Formula & Case & Method & Remark & Result \\
\hline
gas-phase reaction Sb(SMe)3 → Sb(SMe)2 + SMe & - & a collision-limit estimate on ωB97M-V//PBE0-D3(BJ) & not checked against measurements & log10 of an upper bound on the high-pressure rate constant in s⁻¹ at 200 °C -7.4; log10 of an upper bound on the high-pressure rate constant in s⁻¹ at 300 °C -2.9; log10 of an upper bound on the high-pressure rate constant in s⁻¹ at 400 °C 0.3 \\
clean β-Ga$_{2}$O$_{3}$(010) & ligand transfer O* + MoF6 → O-MoF5* + F*, which hands F to a top Ga atom (originally bonded to 3 O), 1.37 nm² cell & transition-state theory on r²SCAN+rVV10 & not checked against measurements; a surface atom is also pulled from its site; the surface is metastable, as it has a lower form & log10 of the surface reaction rate constant in s⁻¹ at 150 °C, from the adsorbed state 5.2; log10 of the surface reaction rate constant in s⁻¹ at 250 °C, from the adsorbed state 6.6; log10 of the surface reaction rate constant in s⁻¹ at 350 °C, from the adsorbed state 7.6 \\